OsO2 (P42/mnm): calculated and measured properties

Thermal expansion at 300 K: calculated: DFT-PBEsol 2.355 10⁻⁶/K; PET-OMAD-S (machine-learned potential) 2.361 10⁻⁶/K | lab: 0 10⁻⁶/K (rutile, along c, 298 K); 2.1 10⁻⁶/K (rutile, in the basal plane, 298 K)
Cohesive energy: calculated: DFT-r2SCAN 5.65 eV/atom; RPA, on the r²SCAN structure 5.47 eV/atom; DFT-PBE 5.78 eV/atom; the RPA on formation and cohesion (on r²SCAN's orbitals) 5.47 eV/atom | lab: 5.47 eV per atom (heats of formation)